Q: What does optB88-vdW//rev-vdW-DF2 give for CHNH* dissociation into CH* and NH* on W(110) (remark: not checked against measurements)?
A: The reaction energy (each species adsorbed separately) is -1.39 eV.

Q: What does rev-vdW-DF2//r2SCAN+rVV10 give for the reaction NH3(g) → N(surface) + 3/2 H2(g) on initially bare Cu(111), after adsorbing 6.1 N per nm² (0.66 nm² cell) (remark: r2SCAN+rVV10 missed its lab check; a rebuilt layer, which a real surface needn't reach)?
A: The mean reaction energy (from zero up to this coverage) is 2.03 eV.